Computed values

Zr6Ga3C2N in C2/m | r2SCAN | colour parameter L* 77 | CIE a* -2 | CIELAB b* 3 | chroma C* 3
YNiSb in P63mc | r2SCAN | colour parameter L* 77 | CIE a* 1 | CIELAB b* 8 | chroma C* 8
BaAg2InGa in Imm2, no. 44 | r2SCAN | colour parameter L* 83 | CIE a* -2 | CIELAB b* 5 | chroma C* 5
Ba2GaBiSb in Pmmn, no. 59 | r2SCAN+rVV10 | colour parameter L* 66 | CIE a* 2 | CIELAB b* 1 | chroma C* 2
Rh2CuIn in P4/mmm, no. 123 | r2SCAN | colour parameter L* 79 | CIE a* 0.00 | CIELAB b* 1 | chroma C* 1
Ca2Ag2In3 in C2/m, no. 12 | r2SCAN | colour parameter L* 84 | CIE a* -1 | CIELAB b* 3 | chroma C* 3
ScTaRuIr in F-43m, no. 216 | r2SCAN | colour parameter L* 74 | CIE a* 1 | CIELAB b* -1 | chroma C* 1
Pd8BAs2 in C2/m, no. 12 | r2SCAN | colour parameter L* 77 | CIE a* 1 | CIELAB b* 4 | chroma C* 4
Ba3Ga2Al4 in C2/m, no. 12 | r2SCAN | colour parameter L* 74 | CIE a* -1 | CIELAB b* -1 | chroma C* 1
Na6AgBr8 in Fm-3m, no. 225 | r2SCAN+rVV10 | colour parameter L* 27 | CIE a* 8 | CIELAB b* -9 | chroma C* 12
Ta2BSb in P6_3/mmc, no. 194 | r2SCAN | colour parameter L* 75 | CIE a* 5 | CIELAB b* 5 | chroma C* 7
CuMnS2 in I-42d, no. 122 | r2SCAN | colour parameter L* 46 | CIE a* -10 | CIELAB b* -18 | chroma C* 21